Task: estimate the DFT-PBEsol result for VAlC₂ (space group P3m1, #156) (remark: doubtful).
Answer: formation energy from the elements 0.20 eV/atom

Task: estimate the PET-MAD-S 1.6 (machine-learned potential) result for ordered Sn₀.₂₅Si₀.₇₅ (space group C2, #5).
Answer: formation energy from the elements 0.30 eV/atom

Q: What does PET-OMat-S (machine-learned potential) give for Re₂W (space group Fmmm, #69)?
A: The formation energy from the elements is 0.20 eV/atom.

Q: What does DFT (r2SCAN) give for In₄AuNi₇ (space group P2/m, #10)?
A: The formation energy from the elements is -0.06 eV/atom.

Task: estimate the revPBE result for AgK₂SbS₄ (space group Fddd, #70).
Answer: formation energy from the elements -0.65 eV/atom

Task: estimate the PBE+U result for Ni₂YNaF₈ (space group I422, #97).
Answer: formation energy from the elements -3.10 eV/atom

Task: estimate the LAK result for Y₂InGaAs₄ (space group P4/mmm, #123) (remark: doubtful: it includes the strain energy of another functional's geometry).
Answer: formation energy from the elements -0.70 eV/atom

Q: What does vdW-DF-cx give for Lu3Sc2N5 (space group R-3m) (remark: doubtful: it includes the strain energy of another functional's geometry)?
A: The formation energy from the elements is -2.14 eV/atom.